| crystal | space group | theory | calculated band gap [eV] | measured |
|---|---|---|---|---|
| GaSb | - | PBE | 0.0 | band gap = 0.68 eV (zinc-blende, direct) |
| NiCuIn | I4mm | PBEsol | 0.0 | - |